Computed values

According to r2SCAN on r2SCAN+rVV10 geometries, a surface Mo atom (bonded to 10 Mo, and to 2 O and C of the adsorbate; 0.2 Å above the adsorbate-free surface's top heavy atom) beside the adsorbed product of the step CCTBA → CO* + C11H10Co2O5* (CCTBA dissociates at its Co-C bond) on clean Mo(110) surface (θ = 0.89 nm⁻²) (remark: the product may have lower forms) has a ground-state partial charge on Mo from Bader analysis of 0.51 e and a Bader charge of Mo with the core hole (hole charge included) of 0.08 e.